DFT results

Q: What does RPBE ΔSCF on r²SCAN+rVV10 geometries give for a surface Ti atom (bonded to 5 N, and to N of the adsorbate; 0.1 Å below the adsorbate-free surface's top heavy atom) beside intact adsorbed NMe3 on clean TiN(100) surface (coverage 0.86 × 10¹⁴ cm⁻²) (remark: its lab check passed, but had no case like this; its calibration, in a metal, may not carry over)?
A: The core-level Ti 2p3/2 binding energy (from the Fermi level, calibrated to one measured line) is 454.90 eV.

Q: What does r²SCAN ΔSCF on r²SCAN+rVV10 geometries give for a surface Ti atom (bonded to H and 8 Si, and to As of the adsorbate; level with the adsorbate-free surface's top heavy atom) beside reacted AsH3 (split into AsH2 (on Si and Ti) and H (on Si and Ti)) on bare C54-TiSi2(001) (coverage 0.64 per nm²) (remark: its lab check passed, but had no case like this; the thin slab distorts; the surface is metastable, as it has a lower form; its calibration, in a metal, may not carry over; other products may be lower)?
A: The core-level Ti 2p3/2 binding energy (from the Fermi level, calibrated to one measured line) is 453.93 eV.